DFT results

Calculations on InGa2N3 (P3m1) (+1% biaxial strain in the (0001) plane) with DFT (PBEsol) yield a mean electron mass of 0.08 electron masses.
Calculations on B4 N3 P1 (#166) with GLLB-SC yield a mean electron mass of 0.80 electron masses.
Calculations on Ge1 O4 Si1 (#4) ((001) in-plane biaxial strain of +1.5%) with DFT (PBE) yield a mean electron mass of 0.60 electron masses.
With DFT (PBEsol), we obtain for Pb5 S2 Se3 (#12) (remark: doubtful) a mean electron mass of 0.13 electron masses.
With DFT (PBE), we obtain for defect chalcopyrite zinc gallium selenide (+2.25% shear, axes [110] and [001]) a mean electron mass of 0.14 electron masses.
With DFT-LDA, we obtain for gamma-silicon nitride (#227) a mean electron mass of 0.39 electron masses. When Si3N4 (amorphous) is measured, the electron mass is 0.5 m_e (film, approximate value).
With PBEsol+D3(BJ), we obtain for Mg2 O6 Si1 Sn1 (#146) a mean electron mass of 0.38 electron masses.
Calculations on NaCO2 (P21/c) with rev-vdW-DF2 yield a mean electron mass of 2.52 electron masses.
With PBEsol+D3, we obtain for rutile magnesium fluoride (uniaxially strained by +0.8% along [110]) a mean electron mass of 0.52 electron masses.
With DFT (PBEsol), we obtain for AgLaTa2O7 (P4/mmm) a mean electron mass of 0.59 electron masses.
Calculations on O2 Sn1 Zn1 (#99) with PBE+D3(BJ) (remark: doubtful) yield a mean electron mass of 0.32 electron masses.
With GFN1-xTB (tight binding), we obtain for Ag3 I4 Na1 (#215) ((001) in-plane biaxial strain of +1.5%) a mean electron mass of 0.27 electron masses.
With DFT (PBE), we obtain for O6 Pb1 Sr1 Ti2 (#123) ((001) in-plane biaxial strain of -1.2%) (remark: doubtful) a mean electron mass of 0.64 electron masses.
Calculations on Ge2STe (Cm) (-2% biaxial strain in the (001) plane) with DFT (PBE) yield a mean electron mass of 0.31 electron masses.
Calculations on Cl1 In1 Li1 N1 (#160) with optB88-vdW yield a mean electron mass of 0.16 electron masses.
Calculations on Bi2 Ga1 In1 S6 (#187) (uniaxially strained by +3% along [0001]) with DFT (PBEsol) yield a mean electron mass of 0.46 electron masses.